Simulation summary

reaction Ru(EtCp)2* → Ru(cyclo[C(CHCH3)CHCHCHCH])(EtCp)* + H* on Ru(0001) precovered with 5.0 H per nm², A = 1.59 nm² by harmonic transition-state theory on optB88-vdW//rev-vdW-DF2 (remark: the same calculation in rev-vdW-DF2 missed its lab check on clean surfaces' barriers; the search may have missed a lower arrangement of the layer; any barrier to entering the layer is left out; may be too fast, as any rise to the separated fragments isn't counted) -> log10 of the reaction probability per collision from the gas (300 °C, if the layer doesn't block it) 0.0
anatase (TiO2), complex of a titanium monovacancy and hydrogen in an interstitial position, lowest-energy configuration for each charge state by HSE06 (remark: not checked against measurements) -> lowest principal value of the elastic dipole (positive if it expands the crystal) (charge -3, Fermi level at the valence band top) -0.1 eV, middle principal value of the elastic dipole (positive if it expands the crystal) (charge -3, Fermi level at the valence band top) 12.2 eV, highest principal value of the elastic dipole (positive if it expands the crystal) (charge -3, Fermi level at the valence band top) 13.9 eV